{"compound": "an antiparallel bilayer of SnS2 sliding from AbC AcB to AbC BaC stacking", "system": "at +4% biaxial strain, sites lettered from the bottom, anions in capitals", "method": "optB86b-vdW", "remark": "not checked against measurements; this method probably binds layers somewhat too strongly", "interlayer binding energy [meV/Å²]": 19.96, "activation energy for interlayer sliding [meV per unit cell]": 25.68, "area-normalised energy barrier to interlayer sliding [meV/Å²]": 2.036}